- (CH3)2NNH2(a) → CH3N(CH2)NH2(a) + H(a) on Ru(0001) precovered with 1.3 2,4-dimethylpentadienyl/nm², 1.59 nm² cell, dmpd: 2,4-dimethylpentadienyl: harmonic transition-state theory on optB88-vdW//rev-vdW-DF2 (remark: the same calculation in rev-vdW-DF2 missed its lab check on clean surfaces' barriers; any barrier to entering the layer is left out; may be too fast, as any rise to the separated fragments isn't counted) log10 of the reaction probability per collision from the gas (300 °C, if the layer doesn't block it) 0.0